Calculated properties

Pr7Ni3 (P63mc) by DFT (r2SCAN) -> field gradient Vzz (Ni) 5.38 ×10²¹ V/m², field gradient's asymmetry (Ni) 0.74, quadrupole coupling size (Ni) 21.1 MHz, highest NQR line (Ni) 11.5 MHz
Hf5NbC5 (C2/m) by DFT (r2SCAN) -> field gradient Vzz (Nb) 2.67 ×10²¹ V/m², field gradient's asymmetry (Nb) 0.75, quadrupole coupling size (Nb) 20.7 MHz, highest NQR line (Nb) 3.28 MHz